First-principles data

| formula | space group | theory | result |
|---|---|---|---|
| TlSrMnCl6 | P-3 | r2SCAN+U+rVV10 | sizes of spin moments (with spin-orbit coupling, Mn) 4.36 μB |
| VSbS2 | C2/c | r2SCAN | net moment 0.00 μB/atom |
| Mg2Ag2Au | C2/m | r2SCAN | states at Fermi level with spin-orbit coupling 0.27 per eV per atom |
| Ni2GaSe2S | Cc | r2SCAN | quadrupole coupling size (S) 8.56 MHz; highest NQR line (S) 4.73 MHz |